First-principles data

Within r2SCAN+U, O4 Ti1 V1 (P1) is found to have an electron effective mass of 2.80 m_e.